compound	symmetry	method	result
SrLa₃Mg₄	Pmmm	DFT-r2SCAN	absorptive part of the interband relative permittivity at 0.5 eV 57; absorptive part of the interband relative permittivity at 0.75 eV 38; absorptive part of the interband relative permittivity at 1 eV 33; absorptive part of the interband relative permittivity at 1.25 eV 30; absorptive part of the interband relative permittivity at 1.5 eV 22; absorptive part of the interband relative permittivity at 2 eV 15
HfAlB₄	P6/mmm	DFT-r2SCAN	absorptive part of the interband relative permittivity at 3 eV 9.8; absorptive part of the interband relative permittivity at 5 eV 9.8